First-principles data

[r2SCAN] AlBa₂Ga₃ (Cm, No. 8): heat of formation = -0.48 eV/atom
[r2SCAN] Ir₂La₆PdRh (R3, No. 146): heat of formation = -0.70 eV/atom
[r2SCAN+rVV10] C₇H₆N₂O₃S₂ (C2/c, No. 15): heat of formation = -0.34 eV/atom
[r2SCAN] NiIrGe2 (Pmc21): heat of formation = -0.31 eV/atom
[r2SCAN] CrFe₃Rh₄ (P4/mmm, No. 123): heat of formation = -0.18 eV/atom
[r2SCAN] La8N5 (C2/m): heat of formation = -1.14 eV/atom
[r2SCAN] CoPd2Te4 (C2/m): heat of formation = -0.23 eV/atom
[r2SCAN+rVV10] DyRb₃Sc₂Te₆ (C2/m, No. 12): heat of formation = -1.53 eV/atom
[r2SCAN] CaPtCuGa2 (I-4m2): heat of formation = -0.61 eV/atom
[r2SCAN+rVV10] C22H34I6N2Pd2 (P-1): heat of formation = -0.14 eV/atom
[r2SCAN] Rb3Np(PO4)2 (C2/m): heat of formation = -2.69 eV/atom
[r2SCAN+rVV10] I₆KNdTl₂ (R3, No. 146): heat of formation = -1.25 eV/atom
[r2SCAN] AsLaSe₃ (Pnma, No. 62): heat of formation = -1.18 eV/atom
[r2SCAN] F₆HoNaRb₂ (Fm3̄m, No. 225): heat of formation = -3.61 eV/atom
[r2SCAN+rVV10] RbAuI2 (R-3m): heat of formation = -0.73 eV/atom
[r2SCAN] Pd₂SnTi (P4/mmm, No. 123): heat of formation = -0.53 eV/atom
[r2SCAN+rVV10] Bi₃PSe₃ (P2₁/m, No. 11): heat of formation = -0.24 eV/atom
[r2SCAN+rVV10] C₁₂H₁₂CoN₁₀O₁₀S₂ (P1̄, No. 2): heat of formation = -0.21 eV/atom
[r2SCAN] Au3P (Pmmn): heat of formation = 0.18 eV/atom
[r2SCAN] GeMnPd₁₄ (Amm2, No. 38): heat of formation = -0.16 eV/atom
[r2SCAN+rVV10] PtSrTe (P6₃/mmc, No. 194): heat of formation = -1.22 eV/atom
[r2SCAN] AuO₈P₂Pu (C2/m, No. 12): heat of formation = -2.21 eV/atom
[r2SCAN] FrIO₆Sr₂ (R3, No. 146): heat of formation = -1.79 eV/atom
[r2SCAN+rVV10] Ag₅CdCl₁₂ (P1̄, No. 2): heat of formation = -0.70 eV/atom